DFT results

niobium arsenide NbAs (space group I41md), free-standing (001) nanofilm (thickness 0.59 nm), asymmetric slab of 4 atomic layers, Nb-terminated top surface, 300 K, transport along the higher-conductivity in-plane <100> direction | PBEsol on rescaled r2SCAN geometries (remark: not checked against measurements) | width-normalized ballistic conductance at ΔEF = -0.2 eV 5.33 G₀/nm | width-normalized ballistic conductance at ΔEF = -0.1 eV 4.74 G₀/nm | width-normalized ballistic conductance at ΔEF = +0.1 eV 4.70 G₀/nm | width-normalized ballistic conductance at ΔEF = +0.2 eV 3.23 G₀/nm
Al-Sc compound Al3Sc (space group Pm-3m), free-standing (110) nanofilm (thickness 1.88 nm), 13 atomic layers thick, Al-terminated top and bottom, current in the [1-10] direction at 300 K | RPBE on rescaled r2SCAN geometries (remark: not checked against measurements) | width-normalized ballistic conductance at ΔEF = -0.2 eV 9.06 G₀/nm | width-normalized ballistic conductance at ΔEF = -0.1 eV 9.59 G₀/nm | width-normalized ballistic conductance at ΔEF = +0.1 eV 10.5 G₀/nm | width-normalized ballistic conductance at ΔEF = +0.2 eV 11.1 G₀/nm
molybdenum phosphide MoP (space group P-6m2), free-standing (10-10) nanofilm (thickness 1.68 nm), P-terminated upper face, dissimilar lower face, 12 atomic layers, I ∥ [0001] at 300 K | PBEsol + non-self-consistent spin-orbit coupling on rescaled r2SCAN geometries (remark: not checked against measurements) | width-normalized ballistic conductance at ΔEF = -0.2 eV 12.5 G₀/nm | width-normalized ballistic conductance at ΔEF = -0.1 eV 13.1 G₀/nm | width-normalized ballistic conductance at ΔEF = +0.1 eV 11.4 G₀/nm | width-normalized ballistic conductance at ΔEF = +0.2 eV 11.2 G₀/nm
tungsten carbide WC (space group P-6m2), free-standing (10-10) nanofilm (thickness 0.76 nm), C-terminated upper face, dissimilar lower face, 6 atomic layers, I ∥ [0001] at 300 K | PBEsol on rescaled r2SCAN geometries (remark: not checked against measurements; a lower magnetic state may have been missed; functionals differ widely on its moments) | width-normalised Sharvin conductance GSh/W 10.0 G₀/nm | Sharvin conductance per unit area 1.03 ×10¹⁵ S/m² | ballistic conductance per unit area normalised by its bulk value 4.20 | conductivity relative to bulk at the same constant relaxation time 2.88
Cu (space group Fm-3m), free-standing (110) nanofilm (thickness 5.06 nm), [1-10] transport, 40 ML slab, 300 K | r²SCAN (remark: not checked against measurements) | width-normalised Sharvin conductance GSh/W 75.9 G₀/nm | Sharvin conductance per unit area 1.16 ×10¹⁵ S/m² | ballistic conductance per unit area normalised by its bulk value 0.990 | conductivity relative to bulk at the same constant relaxation time 0.930
cobalt silicide CoSi2 (space group Fm-3m), free-standing (110) nanofilm (thickness 0.75 nm), 4-atomic-layer slab, ordered O adsorption on the top side at a coverage of 5 × 10¹⁴ atoms/cm², conduction along [001] at 300 K | RPBE on rescaled r2SCAN geometries (remark: not checked against measurements) | width-normalised Sharvin conductance GSh/W 5.08 G₀/nm | Sharvin conductance per unit area 0.517 ×10¹⁵ S/m² | ballistic conductance per unit area normalised by its bulk value 0.657 | conductivity relative to bulk at the same constant relaxation time 0.307 | G_bal/G_bal,clean along the same crystal direction 0.796
Rh (space group Fm-3m), free-standing (111) nanofilm (thickness 0.44 nm), [1-21] transport, 2 ML slab, 300 K | RPBE on rescaled r2SCAN geometries (remark: not checked against measurements; the relaxation wasn't fully converged) | width-normalised Sharvin conductance GSh/W 11.1 G₀/nm | Sharvin conductance per unit area 1.93 ×10¹⁵ S/m² | ballistic conductance per unit area normalised by its bulk value 0.853 | conductivity relative to bulk at the same constant relaxation time 0.665
Ta (space group Im-3m), free-standing (110) nanofilm (thickness 3.98 nm), [1-1-1] transport, 17 ML slab, 300 K | r²SCAN (remark: not checked against measurements) | width-normalised Sharvin conductance GSh/W 71.3 G₀/nm | Sharvin conductance per unit area 1.39 ×10¹⁵ S/m² | ballistic conductance per unit area normalised by its bulk value 0.815 | conductivity relative to bulk at the same constant relaxation time 0.687
RhAl (space group Pm-3m), free-standing 2.95 nm thick (110) film, 14 atomic layers, 300 K, current along [001] | PBEsol on rescaled r2SCAN geometries (remark: not checked against measurements) | width-normalised Sharvin conductance GSh/W 19.2 G₀/nm | Sharvin conductance per unit area 0.505 ×10¹⁵ S/m² | ballistic conductance per unit area normalised by its bulk value 1.05 | conductivity relative to bulk at the same constant relaxation time 0.902
Ru (space group P63/mmc), free-standing (0001) nanofilm (thickness 1.71 nm), [11-20] transport, 8 ML slab, 300 K | RPBE on rescaled r2SCAN geometries (remark: not checked against measurements) | width-normalised Sharvin conductance GSh/W 33.1 G₀/nm | Sharvin conductance per unit area 1.49 ×10¹⁵ S/m² | ballistic conductance per unit area normalised by its bulk value 1.04 | conductivity relative to bulk at the same constant relaxation time 0.893
Os (space group P63/mmc), free-standing 1.08 nm thick (0001) film, 5 atomic layers, 300 K, current along [11-20] | RPBE on rescaled r2SCAN geometries (remark: not checked against measurements) | width-normalized ballistic conductance at ΔEF = -0.2 eV 19.5 G₀/nm | width-normalized ballistic conductance at ΔEF = -0.1 eV 20.3 G₀/nm | width-normalized ballistic conductance at ΔEF = +0.1 eV 22.2 G₀/nm | width-normalized ballistic conductance at ΔEF = +0.2 eV 22.2 G₀/nm
Ir-Al compound IrAl (space group Pm-3m), free-standing (110) nanofilm (thickness 0.64 nm), 3-atomic-layer slab, ordered O adsorption on the top side at a coverage of 7.9 × 10¹⁴ atoms/cm², conduction along [1-10] at 300 K | PBEsol + non-self-consistent spin-orbit coupling on rescaled r2SCAN geometries (remark: not checked against measurements) | width-normalised Sharvin conductance GSh/W 3.56 G₀/nm | Sharvin conductance per unit area 0.435 ×10¹⁵ S/m² | ballistic conductance per unit area normalised by its bulk value 1.42 | conductivity relative to bulk at the same constant relaxation time 0.667 | G_bal/G_bal,clean along the same crystal direction 0.695
Ru-Al compound RuAl (space group Pm-3m), free-standing (111) nanofilm (thickness 0.78 nm), 9 atomic layers thick, Al-terminated top and bottom, current in the [1-21] direction at 300 K | r²SCAN (remark: not checked against measurements) | width-normalized ballistic conductance at ΔEF = -0.2 eV 5.77 G₀/nm | width-normalized ballistic conductance at ΔEF = -0.1 eV 6.02 G₀/nm | width-normalized ballistic conductance at ΔEF = +0.1 eV 5.17 G₀/nm | width-normalized ballistic conductance at ΔEF = +0.2 eV 6.27 G₀/nm
TiN (space group Fm-3m), free-standing 0.42 nm thick (100) film, 2 atomic layers, 300 K, current along [001] | PBEsol on rescaled r2SCAN geometries (remark: not checked against measurements) | width-normalised Sharvin conductance GSh/W 6.83 G₀/nm | Sharvin conductance per unit area 1.26 ×10¹⁵ S/m² | ballistic conductance per unit area normalised by its bulk value 1.11 | conductivity relative to bulk at the same constant relaxation time 0.919
Ni-Al compound NiAl (space group Pm-3m), free-standing (111) nanofilm (thickness 0.74 nm), 9 atomic layers, Al-terminated on both sides, ordered H adlayer of 7.1 atoms/nm² on the top surface, T = 300 K, transport along [1-21] | RPBE on rescaled r2SCAN geometries (remark: not checked against measurements) | width-normalised Sharvin conductance GSh/W 7.06 G₀/nm | Sharvin conductance per unit area 0.722 ×10¹⁵ S/m² | ballistic conductance per unit area normalised by its bulk value 0.712 | conductivity relative to bulk at the same constant relaxation time 0.573 | G_bal/G_bal,clean along the same crystal direction 0.718
Co (space group Fm-3m), free-standing (111) nanofilm (thickness 1.2 nm), [1-21] transport, 6 ML slab, 300 K | PBEsol (remark: not checked against measurements) | width-normalized ballistic conductance at ΔEF = -0.2 eV 18.9 G₀/nm | width-normalized ballistic conductance at ΔEF = -0.1 eV 16.8 G₀/nm | width-normalized ballistic conductance at ΔEF = +0.1 eV 20.3 G₀/nm | width-normalized ballistic conductance at ΔEF = +0.2 eV 21.2 G₀/nm
tungsten silicide WSi2 (space group I4/mmm), free-standing (110) nanofilm (thickness 0.23 nm), conduction along [1-1-1] at 300 K, thickness of 1 atomic plane | RPBE on rescaled r2SCAN geometries (remark: not checked against measurements) | width-normalized ballistic conductance at ΔEF = -0.2 eV 4.60 G₀/nm | width-normalized ballistic conductance at ΔEF = -0.1 eV 4.85 G₀/nm | width-normalized ballistic conductance at ΔEF = +0.1 eV 4.85 G₀/nm | width-normalized ballistic conductance at ΔEF = +0.2 eV 4.51 G₀/nm
titanium silicide TiSi2 (space group Fddd), free-standing (001) nanofilm (thickness 0.21 nm), 1-atomic-layer slab, current parallel to [100] at 300 K, shortest axis a, longest axis c | PBEsol on rescaled r2SCAN geometries (remark: not checked against measurements) | width-normalized ballistic conductance at ΔEF = -0.2 eV 4.91 G₀/nm | width-normalized ballistic conductance at ΔEF = -0.1 eV 4.83 G₀/nm | width-normalized ballistic conductance at ΔEF = +0.1 eV 4.73 G₀/nm | width-normalized ballistic conductance at ΔEF = +0.2 eV 4.80 G₀/nm
Al (space group Fm-3m), free-standing (111) nanofilm (thickness 3.91 nm), [1-21] transport, 17 ML slab, 300 K | PBEsol on rescaled r2SCAN geometries (remark: not checked against measurements) | width-normalized ballistic conductance at ΔEF = -0.2 eV 62.6 G₀/nm | width-normalized ballistic conductance at ΔEF = -0.1 eV 62.1 G₀/nm | width-normalized ballistic conductance at ΔEF = +0.1 eV 63.0 G₀/nm | width-normalized ballistic conductance at ΔEF = +0.2 eV 63.2 G₀/nm
Pt (space group Fm-3m), free-standing (111) nanofilm (thickness 2.26 nm), [1-21] transport, 10 ML slab, 300 K | r2SCAN on rescaled PBEsol geometries (remark: not checked against measurements) | width-normalised Sharvin conductance GSh/W 52.1 G₀/nm | Sharvin conductance per unit area 1.77 ×10¹⁵ S/m² | ballistic conductance per unit area normalised by its bulk value 0.860 | conductivity relative to bulk at the same constant relaxation time 0.730
W (space group Im-3m), free-standing (110) nanofilm (thickness 0.9 nm), [001] transport, 4 ML slab, 300 K | PBEsol on rescaled r2SCAN geometries (remark: not checked against measurements) | width-normalised Sharvin conductance GSh/W 16.6 G₀/nm | Sharvin conductance per unit area 1.44 ×10¹⁵ S/m² | ballistic conductance per unit area normalised by its bulk value 1.46 | conductivity relative to bulk at the same constant relaxation time 1.27
Cu-Al compound CuAl2 (space group I4/mcm), free-standing (110) nanofilm (thickness 0.57 nm), 5 atomic layers, Al termination on both faces, as-cut d12 = 1.35 Å to the subsurface Al layer, ordered F overlayer on the top face, coverage 4.9 atoms nm⁻², T = 300 K, I ∥ [001] | r²SCAN (remark: not checked against measurements) | width-normalised Sharvin conductance GSh/W 4.15 G₀/nm | Sharvin conductance per unit area 0.568 ×10¹⁵ S/m² | ballistic conductance per unit area normalised by its bulk value 0.510 | conductivity relative to bulk at the same constant relaxation time 0.248 | G_bal/G_bal,clean along the same crystal direction 0.638
tantalum phosphide TaP (space group I41md), free-standing (001) nanofilm (thickness 2.28 nm), asymmetric slab of 16 atomic layers, Ta-terminated top surface, 300 K, transport along the higher-conductivity in-plane <100> direction | PBEsol + non-self-consistent spin-orbit coupling on rescaled r2SCAN geometries (remark: not checked against measurements; functionals differ widely on its moments) | width-normalized ballistic conductance at ΔEF = -0.2 eV 12.3 G₀/nm | width-normalized ballistic conductance at ΔEF = -0.1 eV 11.9 G₀/nm | width-normalized ballistic conductance at ΔEF = +0.1 eV 9.17 G₀/nm | width-normalized ballistic conductance at ΔEF = +0.2 eV 7.05 G₀/nm
Mo (space group Im-3m), free-standing 0.67 nm thick (110) film, 3 atomic layers, 300 K, current along [001] | RPBE on rescaled r2SCAN geometries (remark: not checked against measurements) | width-normalised Sharvin conductance GSh/W 13.0 G₀/nm | Sharvin conductance per unit area 1.50 ×10¹⁵ S/m² | ballistic conductance per unit area normalised by its bulk value 1.20 | conductivity relative to bulk at the same constant relaxation time 0.990